Simulation summary

Ga₂RuZr₆ [P-62m, no. 189]
functional: SevenNet-l3i5 (machine-learned potential)
bulk modulus: 101 GPa